With r²SCAN with HSE06 band edges, we obtain for NbCrN on BeTe(001) (remark: this method failed its lab check) an electron Schottky barrier of 1.91 eV and a hole Schottky barrier of 0.50 eV.